DFT results

wurtzite GaN, As_{N}–Li_{Ga}, charge -2, atom: Li with 4 N at 2.00 to 2.59 Å, 1 As at 2.26 Å and 3 Ga at 2.73 Å, part of the defect / HSE06 ΔSCF on r2SCAN geometries (remark: such values missed their lab check, which had only other elements) / core-level Li 1s binding-energy shift (relative to Li on Ga's site at charge -2) 0.17 eV
alpha-quartz SiO2 (No. 154), Hf_{Si}–Li_{i}, charge +1, atom: Li with 4 O at 1.98 to 1.99 Å and 1 Si at 2.59 Å, part of the defect / HSE06 ΔSCF on r2SCAN geometries (remark: such values missed their lab check, which had only other elements) / core-level Li 1s binding-energy shift (relative to interstitial Li at charge +1) -0.19 eV
β-Ga2O3 (C2/m), Li on Ga's site next to interstitial Li, charge -1, on the Ga site with 6 O at 1.94 to 2.08 Å, atom: Li with 4 O at 1.80 to 1.99 Å, 1 Li at 2.16 Å and 1 Ga at 2.33 Å, part of the defect / r2SCAN ΔSCF (remark: such values missed their lab check, which had only other elements) / core-level Li 1s binding-energy shift (relative to Li on Ga's site at charge -2) 0.56 eV / initial-state part of the Li 1s shift (relative to Li on Ga's site at charge -2) 0.98 eV / final-state (screening) part of the Li 1s shift (relative to Li on Ga's site at charge -2) -0.42 eV